Relaxed structures from a DFT study of Ag at the coincidence interface of Ru(0001) with N-terminated TiN(111)

They can include metastable forms and reference structures, such as a clean host or a free molecule. Learned potentials proposed many of the starting structures, and made any amorphous part.

A slab (AgN52Ru96Ti39), relaxed in r2SCAN with the first 42 atoms held:
188
Lattice="10.8172 0 0 -5.4086 9.368 0 0 0 32.32" pbc="T T F"
Ti 9.144 0.447 12.426
Ti 2.055 4.119 12.426
Ti -0.004 6.265 12.419
Ti 2.906 6.959 12.419
Ti -2.037 8.423 12.426
Ti 0.85 9.132 12.419
Ti 4.148 1.972 12.506
Ti 7.049 2.635 12.461
Ti -0.861 3.333 12.506
Ti 4.997 4.84 12.461
Ti -2.885 5.514 12.461
Ti 5.874 7.683 12.506
Ti 1.251 1.207 12.551
N 6.66 4.33 13.327
N 5.814 1.442 13.391
N 8.689 2.129 13.389
N 3.739 3.672 13.389
N -1.234 5.041 13.391
N 4.582 6.506 13.391
N -3.267 7.187 13.389
N 2.965 0.698 13.546
N 0.834 2.946 13.546
N 1.654 5.78 13.539
N -0.399 7.939 13.539
N 2.498 8.637 13.539
N 5.362 9.345 13.546
Ru 1.289 4.349 15.199
Ru -1.455 8.971 15.199
Ru 3.919 9.037 15.199
Ru 2.671 1.917 15.264
Ru 5.382 1.933 15.306
Ru 8.087 2.047 15.318
Ru -0.074 2.081 15.264
Ru 3.969 4.234 15.318
Ru 6.66 4.33 15.319
Ru -1.444 4.422 15.306
Ru 2.573 6.64 15.287
Ru 5.222 6.634 15.306
Ru -2.895 6.707 15.318
Ru -0.114 6.713 15.287
Ru -4.252 8.99 15.264
Ru 1.293 9.004 15.287
Ag 6.304 6.12 3.078
Ti 6.246 6.016 5.73
N 6.663 4.311 6.368
N 4.565 6.499 6.376
N -3.313 7.226 6.385
N 0.003 0.009 6.523
N 2.891 0.714 6.533
N 5.817 1.46 6.52
N 8.74 2.189 6.521
N 0.835 2.883 6.532
N 3.745 3.604 6.513
N -1.242 5.051 6.511
N 1.69 5.757 6.519
N -0.424 7.921 6.517
N 2.517 8.655 6.516
Ti 5.421 3.165 7.243
Ti 8.296 3.885 7.244
Ti 3.381 5.296 7.248
Ti -1.695 6.719 7.247
Ti 4.188 8.151 7.25
Ti 4.569 0.243 7.275
Ti 7.489 0.976 7.267
Ti -0.425 1.698 7.298
Ti 2.494 2.395 7.3
Ti 0.436 4.569 7.287
Ti 1.256 7.448 7.257
Ti -3.76 8.85 7.266
N 9.157 0.504 8.804
N 1.247 1.214 8.83
N 4.145 1.916 8.807
N 7.07 2.676 8.768
N -0.819 3.362 8.81
N 2.074 4.075 8.808
N 4.949 4.763 8.845
N -2.85 5.514 8.845
N 0.017 6.246 8.79
N 2.944 6.966 8.764
N -2.097 8.398 8.779
N 0.834 9.136 8.783
N 5.817 7.761 8.859
Ti 6.646 4.359 9.832
Ti 5.794 1.438 9.921
Ti 8.729 2.168 9.925
Ti 3.735 3.613 9.927
Ti -1.224 5.033 9.925
Ti 1.683 5.785 9.913
Ti 4.614 6.508 9.856
Ti -3.33 7.185 9.858
Ti -0.398 7.909 9.907
Ti 2.494 8.661 9.908
Ti 0.009 0.017 9.953
Ti 2.905 0.723 9.957
Ti 0.834 2.888 9.958
N 4.577 0.236 11.139
N 7.489 0.965 11.123
N 5.407 3.117 11.111
N 8.332 3.846 11.114
N 3.327 5.294 11.128
N 6.242 6.017 11.093
N -1.655 6.739 11.126
N 1.254 7.454 11.136
N 4.154 8.179 11.14
N -0.41 1.694 11.186
N 2.49 2.389 11.187
N 0.436 4.574 11.151
N -3.746 8.903 11.18
Ru -0.105 0.437 17.337
Ru 2.594 0.418 17.337
Ru 5.295 0.414 17.346
Ru 8.017 0.43 17.336
Ru 1.262 2.765 17.336
Ru -0.085 5.107 17.347
Ru 2.602 5.104 17.336
Ru -1.46 7.456 17.336
Ru 1.25 7.452 17.333
Ru 3.948 7.468 17.347
Ru 3.952 2.75 17.364
Ru -1.436 2.776 17.365
Ru 6.664 2.775 17.373
Ru -2.814 5.112 17.373
Ru 5.309 5.103 17.373
Ru -4.174 7.465 17.365
Ru -0.097 1.991 19.491
Ru 2.604 1.98 19.491
Ru 5.314 1.983 19.484
Ru 8.015 1.993 19.484
Ru -1.454 4.337 19.484
Ru 1.256 4.326 19.472
Ru 3.958 4.322 19.485
Ru 6.66 4.329 19.495
Ru -2.813 6.672 19.485
Ru -0.104 6.671 19.466
Ru 2.604 6.668 19.467
Ru 5.3 6.667 19.484
Ru -4.164 9.014 19.491
Ru -1.459 9.009 19.472
Ru 1.253 9.015 19.466
Ru 3.954 9.019 19.471
Ru -0.104 0.425 21.64
Ru 2.603 0.426 21.64
Ru 5.307 0.424 21.637
Ru 8.011 0.423 21.632
Ru -1.453 2.769 21.634
Ru 1.249 2.771 21.64
Ru 3.953 2.767 21.634
Ru 6.659 2.767 21.639
Ru -2.806 5.112 21.639
Ru -0.101 5.113 21.637
Ru 2.598 5.112 21.632
Ru 5.304 5.111 21.638
Ru -4.16 7.455 21.635
Ru -1.452 7.455 21.633
Ru 1.249 7.453 21.627
Ru 3.951 7.454 21.637
Ru -0.104 1.987 23.771
Ru 2.6 1.988 23.771
Ru 5.304 1.988 23.768
Ru 8.01 1.987 23.768
Ru -1.455 4.33 23.769
Ru 1.248 4.33 23.766
Ru 3.951 4.329 23.768
Ru 6.657 4.33 23.77
Ru -2.808 6.673 23.768
Ru -0.104 6.673 23.767
Ru 2.599 6.671 23.767
Ru 5.304 6.672 23.769
Ru -4.16 9.014 23.771
Ru -1.456 9.014 23.767
Ru 1.249 9.013 23.767
Ru 3.952 9.014 23.767
Ru -0.102 0.426 25.817
Ru 2.601 0.428 25.817
Ru 5.308 0.425 25.814
Ru 8.01 0.425 25.814
Ru -1.454 2.769 25.813
Ru 1.248 2.768 25.816
Ru 3.954 2.768 25.813
Ru 6.658 2.767 25.812
Ru -2.806 5.112 25.812
Ru -0.102 5.114 25.814
Ru 2.6 5.112 25.814
Ru 5.304 5.111 25.812
Ru -4.16 7.453 25.814
Ru -1.454 7.454 25.814
Ru 1.249 7.453 25.812
Ru 3.95 7.452 25.814
